DFT results

At the r2SCAN meta-GGA level, HfTa₁₅O₃₅ in Pm shows a D_calc of 8.14 g/cc, an energy relative to competing phases of 53 meV atom⁻¹, an E_coh of 7.39 eV per atom and a N(EF) of 0.09 per eV per atom. According to r²SCAN+rVV10, Cs2RbLuF6 in Fm-3m has a net magnetization of 0.00 Bohr magnetons per atom. According to r²SCAN+rVV10 with independent particles and HSE06's gap, where absorption reaches 1 per μm, Zn₂P₂S₆ in C2/m (remark: by direct transitions alone, 0.46 eV above the indirect gap) has a photon energy at which the absorption coefficient reaches 1 μm⁻¹ of 3.64 eV. According to r2SCAN meta-GGA, KLa₂PaO₆ in P6₃/mmc (temperature: 300) has a four-phonon scattering fraction for heat-carrying modes at 300 K from the Boltzmann transport equation with r2SCAN of 8 % and a r2SCAN BTE mean free path Λ50 at 50% thermal conductivity accumulation at 300 K of 13.4 nm.